Simulation summary

Calculations on N on the C site in Mn$_{3}$SnC (Pm-3m) (sublattice concentration 1/7) with HSE06 hybrid DFT yield a net spin magnetic moment per cell of 64.63 μB and a maximum site-projected spin moment of 3.012 μB.

With TPSS, we obtain for Pb on the In site in RaIn$_{2}$P$_{2}$ (P6$_{3}$/mmc) (sublattice concentration 1/12) (remark: doubtful) a net spin magnetic moment per cell of 0.333 μB and a maximum site-projected spin moment of 0.040 μB.

Calculations on Pb on the Au site in Ra$_{2}$AuInO$_{4}$ (P4/mmm) (sublattice concentration 1/4) with RS-DDH yield a net spin magnetic moment per cell of 1 μB and a maximum site-projected spin moment of 0.210 μB.

With r2SCAN+rVV10, we obtain for Au on the Al site in Al$_{2}$O$_{3}$ (Pbcn) (sublattice concentration 1/16) a net spin magnetic moment per cell of 2 μB and a maximum site-projected spin moment of 0.887 μB.

With DFT (PBEsol), we obtain for a neutral As-site vacancy (V_As) (site 2 of 6) in Al4 As6 Ga1 In1 (No. 8) (36-atom cell) (remark: doubtful) a net spin magnetic moment per cell of 0.222 μB and a maximum site-projected spin moment of 0.036 μB.

With r2SCAN+rVV10, we obtain for a neutral Sc vacancy (4-fold site) in La$_{3}$YSc$_{2}$O$_{9}$ (Cm) (periodic cell with 45 atoms) a net spin magnetic moment per cell of 1 μB and a maximum site-projected spin moment of 0.567 μB.

With optB88-vdW, we obtain for a neutral I vacancy in Mn$_{2}$Cl$_{2}$BrI (Cm) (periodic cell with 24 atoms) (remark: doubtful: the moment doesn't fit the electron count, so bands are partly filled on this k-mesh) a net spin magnetic moment per cell of 0.871 μB and a maximum site-projected spin moment of 4.577 μB.

With SOGGA11, we obtain for Co on the Sn site in herzenbergite (SnS) (sublattice concentration 1/16) (remark: doubtful: the moment doesn't fit the electron count, so bands are partly filled on this k-mesh) a net spin magnetic moment per cell of 2.867 μB and a maximum site-projected spin moment of 2.188 μB.

With HSE06 hybrid DFT, we obtain for As on the S site (site 5 of 5) in MgZn$_{5}$S$_{5}$Te (P3m1) (sublattice concentration 1/15) (remark: doubtful) a net spin magnetic moment per cell of 0.000 μB and a maximum site-projected spin moment of 0.138 μB.

With rVV10, we obtain for Sb on the W site in WMo$_{2}$Se$_{2}$Te$_{4}$ (P-6m2) (sublattice concentration 1/4) (remark: doubtful) a net spin magnetic moment per cell of 0.115 μB and a maximum site-projected spin moment of 0.025 μB.

Calculations on C on the O site (site 3 of 4) in monoclinic LaTaO$_{4}$ (3.12% C-doped) with TASK yield a net spin magnetic moment per cell of 2 μB and a maximum site-projected spin moment of 0.775 μB.

With DFT (PBEsol), we obtain for a neutral B vacancy in KB$_{2}$TaO$_{6}$ (Pmn2$_{1}$) (periodic cell with 40 atoms) a net spin magnetic moment per cell of 1 μB and a maximum site-projected spin moment of 0.318 μB.

With DFT (PBEsol), we obtain for a neutral N vacancy (site 1 of 5) in In3Al3N5P (Cm) (36-atom cell) (remark: doubtful) a net spin magnetic moment per cell of 0.332 μB and a maximum site-projected spin moment of 0.016 μB.

Calculations on Si on the O site (site 3 of 5) in monoclinic Y$_{2}$O$_{3}$ (sublattice concentration 1/27) with r2SCAN meta-GGA yield a net spin magnetic moment per cell of 2 μB and a maximum site-projected spin moment of 0.796 μB.

Calculations on a neutral P-on-S antisite in CaPS3 (R-3) (40-atom cell) with DFT-LDA yield a net spin magnetic moment per cell of 1 μB and a maximum site-projected spin moment of 0.719 μB.

With r2SCAN meta-GGA, we obtain for Fe on the Ga site in chalcopyrite AgGaSe$_{2}$ (25% Fe-doped) a net spin magnetic moment per cell of 5 μB and a maximum site-projected spin moment of 3.685 μB.

With DFT-LDA, we obtain for Se on the Br site (next to 1 Li) in LiSnBr$_{3}$ (P-1) (sublattice concentration 1/18) a net spin magnetic moment per cell of 0.998 μB and a maximum site-projected spin moment of 0.289 μB.

Calculations on Si on the Sb site in Al$_{5}$NAs$_{3}$Sb (P1) (sublattice concentration 1/4) with DFT-LDA (remark: doubtful) yield a net spin magnetic moment per cell of 0.333 μB and a maximum site-projected spin moment of 0.086 μB.

Calculations on O substituting for F in KBrF4 (I4/mcm) (1 in 16) with DFT (PBEsol) yield a net spin magnetic moment per cell of 1 μB and a maximum site-projected spin moment of 0.382 μB.

Calculations on Mg on the Na site (site 3 of 3) in Na$_{5}$NpO$_{6}$ (C2/m) (sublattice concentration 1/15) with PBEsol+U yield a net spin magnetic moment per cell of 1 μB and a maximum site-projected spin moment of 0.575 μB.

With DFT (PBEsol), we obtain for Ce substituting for Lu (site 2 of 2) in Lu2SiO5 (P21/c) (1 in 8) a net spin magnetic moment per cell of 1 μB and a maximum site-projected spin moment of 0.884 μB.

Calculations on Br on the S site (site 7 of 8) in ordered Mg$_{0.25}$Zn$_{0.75}$S (P3m1) (sublattice concentration 1/24) with AM05 (remark: doubtful) yield a net spin magnetic moment per cell of 0.002 μB and a maximum site-projected spin moment of 0.000 μB.

With r2SCAN meta-GGA, we obtain for Si on the Ni site in D019 Ni$_{3}$In (sublattice concentration 1/18) (remark: doubtful) a net spin magnetic moment per cell of 0.000 μB.

With DFT (PBEsol), we obtain for a neutral Ga vacancy (site 6 of 7) in Ga7P6Sb (R3m) (42-atom cell) (remark: doubtful) a net spin magnetic moment per cell of 0.982 μB and a maximum site-projected spin moment of 0.105 μB.